First-principles data

With HSE, we obtain for an O vacancy near the interface of Al2O3 on Al0.25Ga0.75N(0001) (4.8 Å into the amorphous Al2O3 from interface 1, the Ga face, (0001), of Al0.25Ga0.75N against Al2O3, at a site bonded to 3 Al) (remark: one site in one model; a nearby site is lower; a lower state of another sort isn't counted; not converged with the cell's size; a lower structure may be missing; this method missed its lab check; includes rebonding) a vertical charge transition level above the Al0.25Ga0.75N VBM (charge +1 → +2) of 0.45 eV, a relaxation energy after the vertical transition from charge +1 to +2 of 1.93 eV and a configuration coordinate displacement ΔQ for the +2/+1 transition of 19.5 amu^½ Å.
With r2SCAN + spin-orbit coupling + Boltzmann transport with a constant relaxation time, we obtain for ScRu6P4 (space group No. 187) (r2SCAN structure) (remark: the same calculation in r2SCAN missed its lab check on Hall coefficients for a constant mean free path; a component's sign depends on the scattering that is assumed; so anisotropic that a polycrystal's value can lie far from the mean) an initial slope dρ_H/dB of the ordinary Hall resistivity for B ∥ a at 295 K (negative if electron-like) of -0.730 ×10⁻¹⁰ m³/C, an ordinary part of the weak-field Hall coefficient at 295 K for H//c (RH < 0 if electron-like) of 4.57 ×10⁻¹⁰ m³/C and an orientationally averaged weak-field ordinary Hall coefficient at 295 K of 1.03 ×10⁻¹⁰ m³/C.
With CCSD(T)//ωB97X-D3(BJ), we obtain for ion-pair production in the gas phase (e + Ti(OH)4 → Ti(OH)3⁺ + OH⁻ + e) (remark: not checked against measurements) a thermochemical reaction threshold ΔE(0 K) of 10.17 eV.
Calculations on the gas-phase dissociative electron attachment e⁻ + TeH(SMe) → TeH + SMe⁻ with B2GP-PLYP-D3(BJ)//ωB97X-D3(BJ) (remark: not checked against measurements) yield a thermochemical reaction threshold ΔE(0 K) of 0.30 eV.
With r2SCAN+rVV10, we obtain for free-standing wz-GaN(11-20) (bulk space group P6_3mc, thickness of 10 cation layers) (with 4 H2O taken up on each face per 29 Å² cell) (remark: not checked against measurements) a mean Bader charge qB of μ_3-O at the surface of -1.30 e, a ⟨dM–OH⟩ for 1-coordinate surface OH of 1.82 Å and a net Bader charge averaged over surface OH units each bonded to 1 metal ion of -0.68 e.
Calculations on a pair of neutral As and Se atoms in vacuum (lowest electronic state found, relative to the separate atoms) with scalar-relativistic r2SCAN (remark: not checked against measurements) yield a pair interaction energy at an interatomic distance of 2 Å of -3.253 eV.
Calculations on the reaction H* + H* → H2(g) (recombinative desorption) at two neighbouring atoms of a step's edge (Ge-H and Ge-H) on H-terminated Si(001)-(2×1) with nonrebonded SB steps (4.73 nm² cell) with HSE06-D3(BJ)//r2SCAN+rVV10 (remark: r2SCAN+rVV10 missed its lab check on barriers; a spin crossing wasn't calculated; a state with two lone dangling bonds may have a lower, spin-polarized form) yield a reaction barrier of 1.92 eV and a backward barrier from the adsorbed products of 0.06 eV.
Calculations on the reaction OH* + EtSH → SEt* + H2O (surface group's replacement) on hydroxylated hexagonal La2O3(0001) surface with 10.0 OH/nm² (1.20 nm² cell) with rev-vdW-DF2//r2SCAN+rVV10 (remark: not checked against measurements; the product isn't quite the equation's) yield an overall reaction energy, from separated reactants to separated products of -0.15 eV, an energy of the adsorbed products relative to the separated reactants, before desorption of -0.71 eV and a desorption energy of the gas-phase product of 0.56 eV.
Calculations on an O atom (bonded to 1 In, 2 Ga and 1 Zn; 3.02 Å from the defect) at interstitial H (charge +1; as a hydroxyl; nearest metals Zn at 2.4 Å, Zn at 2.5 Å, Zn at 2.7 Å, Ga at 3.1 Å and Ga at 3.1 Å) in amorphous In-Ga-Zn oxide (In:Ga:Zn = 1:2:1) with r²SCAN (remark: not checked against measurements; a learned potential made the glass; without the cell's charged background, about 0.2 eV higher per unit of positive charge; with the core hole its sign may differ) yield a ΔEB(O 1s, initial state) with respect to the pristine-film O average of 0.66 eV and an initial-state O 1s core-level binding energy shift relative to the same atom in the defect-free structure of 0.04 eV.
Calculations on the reaction In-O + H2O → In-OH + H-O of one molecule with one In-O bond in In2O3 in the amorphous state (at one 2.02 Å bond picked for a low transition state, with the attacked In bonded to 6 O, and the leaving O to 3 In at angles of 98° and 138° to the bond) with PBE0-D3(BJ) on r2SCAN+rVV10 geometries (remark: the same calculation in r2SCAN+rVV10 missed its lab check on reaction energies; a learned potential made the glass; other bonds change too; the search is unsure in glasses with a metal; the attacked bond doesn't fully break) yield an energy of reaction from the separated gas molecule and glass, negative when energetically favored of -0.75 eV.
Calculations on the reaction Si-O + HF → Si-F + H-O of one molecule with one Si-O bond in Si4O5N2 in the amorphous state (at one 1.62 Å bond picked as typical, with the attacked Si bonded to 4 O, and the leaving O to 2 Si at an angle of 131° to the bond) with r2SCAN+rVV10 (remark: a learned potential made the glass) yield a ZPE correction to the energy of the reactant complex (relative to the isolated molecule and pristine glass) of 0.06 eV, a change in zero-point energy from the isolated gas molecule and empty glass to the transition state of 0.03 eV and a ZPE(products) − ZPE(free reactant molecule) − ZPE(empty glass) of 0.11 eV.
With r²SCAN, we obtain for an O atom (bonded to 1 In, 2 Ga and 1 Zn; to 1 In, 1 Ga and 1 Zn without the defect; 2.57 Å from the defect) at interstitial H (charge -1; as H on metal; nearest metals Zn at 1.7 Å, In at 1.8 Å, Ga at 2.8 Å, In at 3.2 Å and Zn at 3.2 Å) in amorphous indium gallium zinc oxide with an atomic ratio of In:Ga:Zn = 1:3:2 (remark: such values missed their lab check; a learned potential made the glass; the structure isn't a minimum in HSE06; usually not the lowest form at this charge) a nuclear quadrupole coupling constant C_Q of ¹⁷O of -2.79 MHz and a ηQ of 0.66.
With r2SCAN+rVV10, we obtain for one Ne atom in non-crystalline sp² BN (at one cell's lowest site, centred 2.86 Å from the nearest atom of the undisturbed glass, closest contact Ne to N 2.90 Å, at rest) (remark: the glass is a bond-switching model) a Bader atomic charge Q(Ne) of -0.03 e, a maximum atomic displacement of the glass of 0.04 Å and an energy cost of deforming the glass of 0.00 eV.
Calculations on SiCl2F2 on the Si-terminated C49-TiSi2(021) surface (a < c < b) with detailed balance with unit sticking on r2SCAN+rVV10//rev-vdW-DF2 (remark: the same calculation in rev-vdW-DF2 missed its lab check on binding energies) yield a log10 k_des (s⁻¹) at 200 °C of 13.3, a log10 k_des (s⁻¹) at 300 °C of 13.7 and a log10 k_des (s⁻¹) at 400 °C of 14.0.
With HSE06 ΔSCF on r2SCAN geometries, we obtain for a Ga atom (with a share of the trapped electrons; neighbours O at 1.85, 1.86 and 1.93 Å; nearest metal Zn at 2.55 Å; 3.03 Å from the defect) at interstitial H (charge -1; as a hydroxyl; nearest metals Zn at 2.5 Å, Zn at 2.5 Å, Ga at 2.7 Å, In at 2.9 Å and Ga at 3.0 Å) in InGaZnO4 in the amorphous state (remark: not checked against measurements; a learned potential made the glass; it may ionize in a larger cell; metals trap two of the electrons, and in HSE06 such forms are almost never as stable as charge +1; without the cell's charged background, about 0.2 eV higher per unit of positive charge) a Ga 2p binding energy relative to the average for gallium in the defect-free film of -1.12 eV.
With PBEsol ΔSCF on r2SCAN geometries, we obtain for a Ti atom (bonded to 5 N at 1.99 to 2.25 Å and 1 O at 2.06 Å; bonded to the added N; in the electrode's outer plane) at interstitial N (1.2 Å outside the electrode's outer plane) in a stack of TiN(001)/a-HfO2/TiN(001) stack with 5.2 extra O atoms per nm² (remark: atoms' shifts narrowly missed their lab check; one small model of the interface; the stack has a lower, rebuilt form; includes a wider rearrangement of the stack) a Ti 2p BE shift vs. the same atom without the defect of -0.33 eV, a ΔEB^initial(Ti 2p) vs. the same atom without the defect of -0.36 eV and a ΔEB^final(Ti 2p), screening term only, vs. the same atom without the defect of 0.03 eV.
Calculations on a C atom (in a molecule with no bond to the surface; bonded to H and 2 C) of intact adsorbed acetylacetone (enol) on (101) surface of α-cristobalite SiO2 bearing 2.4 trimethylsiloxy and 2.4 OH groups per square nanometer (coverage 0.61 per nm²) with HSE06 ΔSCF on r2SCAN+rVV10 geometries (remark: not checked against measurements; one of several forms of this termination; at best metastable, as a reacted form is lower) yield a C 1s core-level shift with respect to the C bound to H and 2 C atoms in gaseous Hacac of -0.33 eV.
With scalar-relativistic r2SCAN, we obtain for a pair of neutral Ne and Zn atoms in vacuum (lowest electronic state found, spin-unrestricted) a S² expectation value at an internuclear distance of 1.6 Å of 0.00, a S² expectation value at an internuclear distance of 1.8 Å of 0.00, a S² expectation value at an internuclear distance of 2 Å of 0.00, a S² expectation value at an internuclear distance of 2.2 Å of 0.00, a S² expectation value at an internuclear distance of 2.4 Å of 0.00 and a S² expectation value at an internuclear distance of 2.6 Å of 0.00.
With r2SCAN+rVV10, we obtain for H2O adsorbed on a full inhibitor layer of aniline (bound by aniline → C6H6N* + ½ H2; 1.9 per nm²) on bare Ru(0001) slab (1.57 nm² cell) (remark: this method missed its lab check on layers' densities and losses) an E_ads of the molecule (negative = bound) of -0.98 eV.
With ωB97M-V/SMD//B3LYP-D4 with 12 explicit outer waters, we obtain for aqueous [CuF(H2O)5]⁺ (octahedral, doublet) a net IAO charge on the outer-sphere waters of 0.30 e.
With LC-ωPBE-D3(BJ)/SMD//B3LYP-D4, we obtain for the aqueous-phase reaction of HF with Si(OH)3-SiH3 (Si cluster model) that breaks the Si-Si bond (6 further explicit waters, etchant at 1 mol/L, associative path) (remark: this method missed its lab check) a Gibbs free energy barrier at 25 °C (largest rise from the reactants or any preceding minimum) of 93.1 kJ/mol and a log10 of the reaction rate per bond in 1/s from the Eyring equation at 25 °C with 1 M etchant of -3.5.
With HSE06 + Boltzmann transport with a constant mean free path, we obtain for tetragonal CaSi2 (r2SCAN structure) (remark: the same calculation in r2SCAN missed its lab check) a single-band carrier concentration at 295 K from the absolute value of the mean RH of 4.77 ×10²² cm⁻³ and a Hall mobility μH at 295 K per nanometer of mean free path of 0.615 cm²/Vs.
Calculations on a B substitutional on Zn in zincblende ZnSe (space group No. 216) (charge +1) with HSE06 (partly with r2SCAN force constants) + T-matrix (remark: not checked against measurements; the defect's scattering is probably a little low; a weak resonance can come from the cell's size) yield a ν_res for phonon scattering of 3.1 THz.
With RPBE, we obtain for the Zr adatom on the mixed Al–Zr termination of L1_2-type Al3Zr(111) (ideal cut) (remark: not checked against measurements; its lowest form is Zr on Al's site plus Al adatom; uses lower magnetic states in which it wasn't relaxed) an effective energy of formation at 300 °C with respect to the bulk stoichiometric crystal of 2.32 eV.